Crystal & Symmetry & Functional & Electrical resistivity at 300 K [μΩ·cm] \\
\hline
Cu3In2 & P-3m1 & DFT (r2SCAN) & 7 \\